## Cd3ZnS2Te2 (No. 35)
DFT-PBEsol results
volumetric mass density: 5.431 g/cm³
mean nearest-neighbour (NN) spacing: 2.506 angstrom
cell length a: 8.507 angstrom
b lattice parameter: 8.626 angstrom
unit cell dimension c: 6.016 angstrom
average bond length from S to its 4 closest atoms: 2.517 angstrom

## K2ICl (P4/mmm)
DFT-PBEsol results
volumetric mass density: 2.651 g/cm³
mean nearest-neighbour (NN) spacing: 3.352 angstrom
average bond length from I to its 6 closest atoms: 3.352 angstrom
average bond length from Cl to its 6 closest atoms: 3.352 angstrom

## In2Ga6As6BiP (Imm2)
DFT-PBEsol results
volumetric mass density: 5.612 g/cm³
mean nearest-neighbour (NN) spacing: 2.474 angstrom
cell length a: 8.235 angstrom
b lattice parameter: 8.238 angstrom
unit cell dimension c: 11.67 angstrom
average bond length from Bi to its 4 closest atoms: 2.654 angstrom

## In3Al3S2Se4 (No. 8)
PBE+D3(BJ) results
volumetric mass density: 4.351 g/cm³
mean nearest-neighbour (NN) spacing: 2.492 angstrom
cell length a: 16.47 angstrom
b lattice parameter: 3.810 angstrom
unit cell dimension c: 11.96 angstrom
angle between the a and c axes of the conventional cell: 125.0 deg

## TaV3P4 (No. 8)
DFT-PBEsol results
volumetric mass density: 6.996 g/cm³
mean nearest-neighbour (NN) spacing: 2.381 angstrom
cell length a: 11.16 angstrom
b lattice parameter: 3.209 angstrom
unit cell dimension c: 6.327 angstrom
angle between the a and c axes of the conventional cell: 106.4 deg

## SiC (Pm)
DFT-PBE results
volumetric mass density: 3.011 g/cm³
mean nearest-neighbour (NN) spacing: 1.803 angstrom
cell length a: 5.439 angstrom
b lattice parameter: 3.056 angstrom
unit cell dimension c: 7.984 angstrom
angle between the a and c axes of the conventional cell: 90.66 deg
expt.: SiC (6H, P63mc): density 3.21 g/cm³ (calculated from cell, X-ray)

## Ta3Nb3CN2 (P3)
DFT (r2SCAN) results
volumetric mass density: 11.74 g/cm³
mean nearest-neighbour (NN) spacing: 2.164 angstrom
cell length a: 5.335 angstrom
unit cell dimension c: 4.943 angstrom
average bond length from N to its 6 closest atoms: 2.167 angstrom
average bond length from C to its 6 closest atoms: 2.174 angstrom

## FeGa2F9 (No. 164)
DFT-PBE results
volumetric mass density: 3.542 g/cm³
mean nearest-neighbour (NN) spacing: 1.919 angstrom
cell length a: 5.450 angstrom
unit cell dimension c: 6.676 angstrom
average bond length from Ga to its 6 closest atoms: 1.917 angstrom

## PbSi5GeC5 (No. 8)
DFT (r2SCAN) results
volumetric mass density: 5.099 g/cm³
mean nearest-neighbour (NN) spacing: 1.961 angstrom
cell length a: 14.71 angstrom
b lattice parameter: 3.256 angstrom
unit cell dimension c: 6.691 angstrom
angle between the a and c axes of the conventional cell: 102.4 deg

## AsVO4 (No. 63)
DFT-PBE results
volumetric mass density: 4.335 g/cm³
mean nearest-neighbour (NN) spacing: 1.767 angstrom
cell length a: 5.507 angstrom
b lattice parameter: 8.183 angstrom
unit cell dimension c: 6.455 angstrom
average bond length from As to its 4 closest atoms: 1.738 angstrom

## MgSn3PbSe3Te2 (Cm)
DFT-PBE results
volumetric mass density: 6.084 g/cm³
mean nearest-neighbour (NN) spacing: 2.882 angstrom
cell length a: 13.76 angstrom
b lattice parameter: 6.226 angstrom
unit cell dimension c: 9.721 angstrom
angle between the a and c axes of the conventional cell: 134.9 deg

## Sr3SnHf2O9 (No. 65)
DFT-PBEsol results
volumetric mass density: 7.169 g/cm³
mean nearest-neighbour (NN) spacing: 2.206 angstrom
cell length a: 5.768 angstrom
b lattice parameter: 17.30 angstrom
unit cell dimension c: 4.096 angstrom
average bond length from Hf to its 6 closest atoms: 2.044 angstrom